Calculated properties

Within r²SCAN, an O atom (bonded to 3 In and 1 Zn; 3.81 Å from the defect) at an O vacancy holding two H (charge 0; as two H on metals; the missing O was bonded to 4 In; nearest metals In at 2.1 Å, In at 2.3 Å, In at 2.4 Å, In at 2.8 Å and Zn at 3.7 Å) in indium zinc oxide (amorphous, 2 In per 1 Zn) (remark: not checked against measurements; a learned potential made the glass; with the core hole its sign may differ) is found to have an initial-state O 1s core-level shift (CLS) from the mean O binding energy in the defect-free film of -0.12 eV and an initial-state O 1s core-level shift (CLS) from the same atom's binding energy in the pristine structure of 0.15 eV.